DFT results

Task: estimate the B3LYP-D4/C-PCM result for the breaking of the Si-C bond in a cluster model of SiC or SiCO, SiF₃-CH₂CH₂SiH₃, through acid hydrolysis with H₃O⁺ in water (explicit solvation by 3 further H2O, 1 mol dm⁻³ etchant, by an associative mechanism) (remark: this method missed its lab check; probably too high, as the hydronium must stay beside the bond).
Answer: free-energy increase ΔG at 25 °C between the two states identified by ωB97M-V as setting the barrier 188.9 kJ mol⁻¹

Task: estimate the B3LYP-D4/C-PCM result for peracetic acid (PAA) oxidation of the Si–Si bond of the Si model cluster SiF₃–SiH₂SiH₃ in aqueous solution (stepwise oxidative pathway, 1 M etchant, 3 added explicit waters) (remark: this method missed its lab check).
Answer: free-energy increase ΔG at 25 °C between the two states identified by ωB97M-V as setting the barrier 31.6 kJ mol⁻¹

Q: What does B3LYP-D4/C-PCM give for the aqueous oxidation of the Si-Si bond of Si(OH)3-SiH2BH3⁻ (a cluster model of boron-doped silicon) by H2O2 (concerted oxidation with 3 additional explicit waters, etchant concentration 1 mol L⁻¹) (remark: this method missed its lab check)?
A: The free-energy increase ΔG at 25 °C between the two states identified by ωB97M-V as setting the barrier is 107.9 kJ mol⁻¹.

Q: What does B3LYP-D4/C-PCM give for HF₂⁻ attack on a Ge(OH)-OGeOH cluster representing GeO with Ge–O bond rupture in aqueous medium (explicit solvation by 3 further H2O, 1 mol dm⁻³ etchant, by an associative mechanism) (remark: this method missed its lab check)?
A: The free-energy increase ΔG at 25 °C between the two states identified by ωB97M-V as setting the barrier is 52.2 kJ mol⁻¹.

Task: estimate the B3LYP-D4/C-PCM result for Si(OH)₃–Ge(SiH₃)₃ + H2O (aqueous Si–Ge cleavage, SiGe cluster model) (associative route in pure H₂O, 3 explicit waters in addition to the reactants) (remark: this method missed its lab check; ωB97M-V's barriers for Ge and SiGe are far above those from measured etch rates).
Answer: free-energy increase ΔG at 25 °C between the two states identified by ωB97M-V as setting the barrier 76.1 kJ mol⁻¹

Q: What does B3LYP-D4/C-PCM give for aqueous-phase H₂F₃⁻ attack cleaving the Si–O linkage of a Si(OH)₃-OAs(OH)₂ cluster representing arsenic-doped oxide (explicit solvation by 3 further H2O, 1 mol dm⁻³ etchant, by an associative mechanism) (remark: this method missed its lab check)?
A: The free-energy increase ΔG at 25 °C between the two states identified by ωB97M-V as setting the barrier is 51.3 kJ mol⁻¹.

Task: estimate the B3LYP-D4/C-PCM result for Si-O bond hydrolysis in Si(OH)₃-OPO(OH)₂ (cluster model of phosphosilicate glass) in water with H₃PO₄ assistance (explicit solvation by 3 further H2O, 1 mol dm⁻³ etchant, by an associative mechanism) (remark: this method missed its lab check).
Answer: free-energy increase ΔG at 25 °C between the two states identified by ωB97M-V as setting the barrier 64.8 kJ mol⁻¹

Q: What does B3LYP-D4/C-PCM give for the aqueous oxidation of the Si-Sb bond of Si(OH)3-SbH2 (a cluster model of antimony-doped silicon) by H2O2 (stepwise oxidative pathway, 1 M etchant, 3 added explicit waters) (remark: this method missed its lab check)?
A: The free-energy increase ΔG at 25 °C between the two states identified by ωB97M-V as setting the barrier is 80.1 kJ mol⁻¹.

Task: estimate the B3LYP-D4/C-PCM result for the rupture of the Ti–O linkage of TiF₃–OSi(OH)₃ (a molecular model of titanium silicate) on reaction with H₃PO₄ in water (3 extra explicit H2O, [etchant] = 1 M, incoming ligand coordinates to the metal first) (remark: this method missed its lab check; the metal has fewer neighbors than in many solids, so may react far more easily than its film; the metal may hold too few waters; ωB97M-V's barriers on metals are below measured ones; forms with a further bridge, which can be much lower, were left out).
Answer: free-energy increase ΔG at 25 °C between the two states identified by ωB97M-V as setting the barrier 40.5 kJ mol⁻¹

Q: What does B3LYP-D4/C-PCM give for peroxyacetic acid/HF oxidation of the Ge-Ge bond in Ge(OH)₃-GeH₃, a cluster model of germanium, in water (3 additional explicit water molecules, 1 M preassociated etchant, stepwise oxidation) (remark: this method missed its lab check; ωB97M-V's barriers for Ge and SiGe are far above those from measured etch rates)?
A: The free-energy increase ΔG at 25 °C between the two states identified by ωB97M-V as setting the barrier is 75.9 kJ mol⁻¹.

Task: estimate the B3LYP-D4/C-PCM result for the breaking of the Si-N bond by HF₂⁻(aq) in SiN_x modeled as the cluster Si(NH₂)₃-NH₂ (1 M etchant, no further explicit water, associative path) (remark: this method missed its lab check; with so few waters the barrier may be far off; ωB97M-V's Si-N barriers are far below those from measured etch rates).
Answer: free-energy increase ΔG at 25 °C between the two states identified by ωB97M-V as setting the barrier 69.3 kJ mol⁻¹

Task: estimate the B3LYP-D4/C-PCM result for Ge(OGeH₃)₃-GeH₃ + HF₂⁻ in water, Ge-Ge bond cleavage (cluster model of native-oxide-capped germanium) (explicit solvation by 3 further H2O, 1 mol dm⁻³ etchant, by an associative mechanism) (remark: this method missed its lab check; rough, as its top isn't a saddle; ωB97M-V's barriers for Ge and SiGe are far above those from measured etch rates).
Answer: free-energy increase ΔG at 25 °C between the two states identified by ωB97M-V as setting the barrier 158.5 kJ mol⁻¹

Task: estimate the B3LYP-D4/C-PCM result for the reaction of Si(NHSiH₃)₂(NH₂)-NHSiH₃ (Si3N4 cluster model) with two HF in water to break the Si–N bond (extra explicit H2O: 3, etchant: 1 mol/L, preassociated, mechanism: associative) (remark: this method missed its lab check; ωB97M-V's Si-N barriers are far below those from measured etch rates).
Answer: free-energy increase ΔG at 25 °C between the two states identified by ωB97M-V as setting the barrier 32.7 kJ mol⁻¹

Task: estimate the B3LYP-D4/C-PCM result for the aqueous cleavage of the Si-N bond of Si(NH2)(OH)2-N(SiH3)2 (a cluster model of silicon nitride) by HF with HCl (3 further explicit waters, etchant at 1 mol/L, its parts already together, associative path) (remark: this method missed its lab check; probably overstates the barrier, as another protonated group would leave first; ωB97M-V's Si-N barriers are far below those from measured etch rates).
Answer: free-energy increase ΔG at 25 °C between the two states identified by ωB97M-V as setting the barrier 20.7 kJ mol⁻¹

Q: What does B3LYP-D4/C-PCM give for OH⁻ attack on an In(OH)₂(H₂O)-AsH₂ cluster representing InAs with In–As bond rupture in aqueous medium (with 1 more explicit water and 1 M etchant, by hydrolysis) (remark: this method missed its lab check; the metal has fewer neighbors than in many solids, so may react far more easily than its film; the metal may hold too few waters; with so few waters the barrier may be far off; ωB97M-V's barriers on metals are below measured ones)?
A: The free-energy increase ΔG at 25 °C between the two states identified by ωB97M-V as setting the barrier is 124.6 kJ mol⁻¹.

Q: What does B3LYP-D4/C-PCM give for aqueous-phase Ge–O bond cleavage by H2O in the Ge(OH)F₂-OSiH₃ model cluster for the oxide of SiGe (associative route in pure H₂O, 3 explicit waters in addition to the reactants) (remark: this method missed its lab check)?
A: The free-energy increase ΔG at 25 °C between the two states identified by ωB97M-V as setting the barrier is 33.1 kJ mol⁻¹.

Q: What does B3LYP-D4/C-PCM give for the aqueous cleavage of the Al-O bond of [Al(OH)3-OSi(OH)3]⁻ (a cluster model of a silicate of Al) by water (microsolvated by 3 additional waters, hydrolysis in pure water) (remark: this method missed its lab check; the metal has fewer neighbors than in many solids, so may react far more easily than its film; the metal may hold too few waters; ωB97M-V's barriers on metals are below measured ones; forms with a further bridge, which can be much lower, were left out)?
A: The free-energy increase ΔG at 25 °C between the two states identified by ωB97M-V as setting the barrier is 67.2 kJ mol⁻¹.

Q: What does B3LYP-D4/C-PCM give for the rupture of the Ti–O linkage of TiF₃–OSi(OH)₃ (a molecular model of titanium silicate) on reaction with HCl in water (reactants plus 3 explicit H2O, preformed etchant complex conc. 1 M, incoming group attaches to the metal first) (remark: this method missed its lab check; rough, as its top isn't a saddle; the metal has fewer neighbors than in many solids, so may react far more easily than its film; the metal may hold too few waters; ωB97M-V's barriers on metals are below measured ones; forms with a further bridge, which can be much lower, were left out)?
A: The free-energy increase ΔG at 25 °C between the two states identified by ωB97M-V as setting the barrier is 35.5 kJ mol⁻¹.

Q: What does B3LYP-D4/C-PCM give for the aqueous cleavage of the Si-C bond of Si(OH)F2-CH2SiH3 (a cluster model of SiC or SiCO) by F⁻ with NH4⁺ (extra explicit H2O: 3, etchant: 1 mol/L, preassociated, mechanism: associative) (remark: this method missed its lab check; B3LYP-D4 and ωB97M-V disagree, so the saddle may be misplaced)?
A: The free-energy increase ΔG at 25 °C between the two states identified by ωB97M-V as setting the barrier is 166.8 kJ mol⁻¹.

Q: What does B3LYP-D4/C-PCM give for the aqueous cleavage of the Si-C bond of SiF3-CH2Cl (a cluster model of a low-k film, as made or after a plasma) by OH⁻ (3 further explicit waters, etchant at 1 mol/L, associative path) (remark: this method missed its lab check)?
A: The free-energy increase ΔG at 25 °C between the two states identified by ωB97M-V as setting the barrier is 139.7 kJ mol⁻¹.

Q: What does B3LYP-D4/C-PCM give for Ga–O bond cleavage in GaCl₂(H₂O)-OGa(OH)₂(H₂O) (a cluster model of Ga₂O₃) by HCl in aqueous solution (reactants plus 3 explicit H2O, preformed etchant complex conc. 1 M, incoming group attaches to the metal first) (remark: this method missed its lab check; the metal has fewer neighbors than in many solids, so may react far more easily than its film; the metal may hold too few waters; ωB97M-V's barriers on metals are below measured ones; forms with a further bridge, which can be much lower, were left out)?
A: The free-energy increase ΔG at 25 °C between the two states identified by ωB97M-V as setting the barrier is 29.8 kJ mol⁻¹.

Task: estimate the B3LYP-D4/C-PCM result for Ge–Ge bond rupture on HF₂⁻ attack in aqueous medium (germanium represented by the cluster GeH₂(GeH₃)–GeH₃) (no further explicit waters, etchant at 1 mol/L, direct path with no adduct) (remark: this method missed its lab check; with so few waters the barrier may be far off; ωB97M-V's barriers for Ge and SiGe are far above those from measured etch rates).
Answer: free-energy increase ΔG at 25 °C between the two states identified by ωB97M-V as setting the barrier 147.5 kJ mol⁻¹

Q: What does B3LYP-D4/C-PCM give for Zn–Se bond cleavage in Zn(OH)(H₂O)₂-SeH (a cluster model of ZnSe) by HF in aqueous solution (3 extra explicit H2O, [etchant] = 1 M, incoming ligand coordinates to the metal first) (remark: this method missed its lab check; the metal has fewer neighbors than in many solids, so may react far more easily than its film; the metal may hold too few waters; ωB97M-V's barriers on metals are below measured ones)?
A: The free-energy increase ΔG at 25 °C between the two states identified by ωB97M-V as setting the barrier is 62.4 kJ mol⁻¹.

Task: estimate the B3LYP-D4/C-PCM result for HF₂⁻ attack on Si(SiH₃)₃–Br (molecular model of silicon after a halogen etch) in water with rupture of the Si–Br bond (explicit solvation by 6 further H2O, 1 mol dm⁻³ etchant, by an associative mechanism) (remark: this method missed its lab check).
Answer: free-energy increase ΔG at 25 °C between the two states identified by ωB97M-V as setting the barrier 34.9 kJ mol⁻¹